Compound; Symmetry; Theory; Result
monoclinic ordered Zr0.5Ti0.5S2; P2/m, no. 10; r2SCAN+rVV10; "electron mass within layers 0.58 m_e; electron density of states mass 0.97 m_e; effective density of conduction states at 300 K 2.4e+19 per cm³; distance to the next conduction band 0.15 eV; hole mass 0.67 m_e; hole mass within layers 2.5 m_e"
monoclinic manganese chromium chloride MnCrCl6; C2, no. 5; r2SCAN+U+rVV10; "electron mass within layers 16 m_e; electron density of states mass 9.5 m_e; effective density of conduction states at 300 K 7.3e+20 per cm³; distance to the next conduction band of its spin 1.73 eV; hole mass 3.6 m_e; hole mass within layers 4.0 m_e"
triclinic Na(O2)F2; P-1, no. 2; r2SCAN+rVV10; "electron mass within layers 5.0 m_e; electron density of states mass 5.4 m_e; effective density of conduction states at 300 K 3.1e+20 per cm³; distance to the next conduction band of its spin 0.62 eV; hole mass 2.3 m_e; hole mass within layers 4.5 m_e"
orthorhombic Tl2CuCl3F; Cmmm, no. 65; r²SCAN; "electron mass within layers 6.5 m_e; electron density of states mass 13 m_e; effective density of conduction states at 300 K 1.2e+21 per cm³; distance to the next conduction band of its spin 1.94 eV; hole mass 1.4 m_e; hole mass within layers 1.1 m_e"
monoclinic Bi2ScS4Br; C2/m, no. 12; r2SCAN+rVV10; "electron mass within layers 0.62 m_e; electron density of states mass 1.2 m_e; effective density of conduction states at 300 K 3.4e+19 per cm³; distance to the next conduction band 0.01 eV; hole mass 0.86 m_e; hole mass within layers 0.69 m_e"
monoclinic barium mercury manganese bromide BaHgMnBr4; P2_1/m, no. 11; r2SCAN+U+rVV10; "electron mass within layers 2.1 m_e; electron density of states mass 1.7 m_e; effective density of conduction states at 300 K 5.7e+19 per cm³; distance to the next conduction band of its spin 0.09 eV; hole mass 3.6 m_e; hole mass within layers 5.3 m_e"
monoclinic strontium bismuth oxide SrBi2O4; C2/m, no. 12; r2SCAN+rVV10; "electron mass within layers 0.34 m_e; electron density of states mass 1.2 m_e; effective density of conduction states at 300 K 3.1e+19 per cm³; distance to the next conduction band 0.24 eV; hole mass 2.2 m_e; hole mass within layers 2.6 m_e"
triclinic C18H12F4MnN2O6; P-1, no. 2; r2SCAN+rVV10; "electron mass within layers 3.5 m_e; electron density of states mass 3.6 m_e; effective density of conduction states at 300 K 1.7e+20 per cm³; distance to the next conduction band of its spin 1.10 eV; distance to the conduction bottom of the other spin 0.02 eV; hole mass 29 m_e"
orthorhombic chromium selenide bromide (CrSeBr); Pmmn, no. 59; r2SCAN+rVV10; "electron mass within layers 0.42 m_e; electron density of states mass 2.1 m_e; effective density of conduction states at 300 K 7.7e+19 per cm³; distance to the next conduction band of its spin 0.00 eV; distance to the conduction bottom of the other spin 1.43 eV; hole mass 0.23 m_e"
monoclinic manganese titanium oxide Mn5TiO12; C2/m, no. 12; r2SCAN+U+rVV10; "electron mass within layers 1.2 m_e; electron density of states mass 1.6 m_e; effective density of conduction states at 300 K 4.9e+19 per cm³; distance to the next conduction band of its spin 0.12 eV; distance to the conduction bottom of the other spin 0.68 eV; hole mass 4.3 m_e"
orthorhombic AgGaP2Se6; Pbca, no. 61; r2SCAN+rVV10; "electron mass within layers 1.3 m_e; electron density of states mass 1.7 m_e; effective density of conduction states at 300 K 5.7e+19 per cm³; distance to the next conduction band 0.00 eV; hole mass 2.4 m_e; hole mass within layers 1.6 m_e"
C3H10I3NO3Pb; C2; r2SCAN+rVV10; "electron mass within layers 0.19 m_e; electron density of states mass 1.6 m_e; effective density of conduction states at 300 K 5.2e+19 per cm³; distance to the next conduction band 0.06 eV; hole mass 0.89 m_e; hole mass within layers 0.59 m_e"
C17H10AgF5N4O2; P-1; r2SCAN+rVV10; "electron mass within layers 2.9 m_e; electron density of states mass 3.7 m_e; effective density of conduction states at 300 K 1.8e+20 per cm³; distance to the next conduction band 0.22 eV; hole density of states mass 14 m_e; effective density of valence states at 300 K 1.3e+21 per cm³"
monoclinic magnesium zinc chloride Mg5ZnCl12; C2/m, no. 12; r2SCAN+rVV10; "electron mass within layers 0.93 m_e; electron density of states mass 1.0 m_e; effective density of conduction states at 300 K 2.5e+19 per cm³; distance to the next conduction band 1.12 eV; hole mass 3.6 m_e; hole mass within layers 8.7 m_e"
triclinic Ga(PHS3)(SH); P1, no. 1; r2SCAN+rVV10; "electron mass within layers 2.1 m_e; electron density of states mass 5.2 m_e; effective density of conduction states at 300 K 3e+20 per cm³; distance to the next conduction band 0.31 eV; hole mass 2.8 m_e; hole mass within layers 3.3 m_e"
monoclinic LiMnP2S6; C2, no. 5; r2SCAN+rVV10; "electron mass within layers 4.2 m_e; electron density of states mass 4.7 m_e; effective density of conduction states at 300 K 2.6e+20 per cm³; distance to the next conduction band of its spin 1.15 eV; hole mass 1.9 m_e; hole mass within layers 2.1 m_e"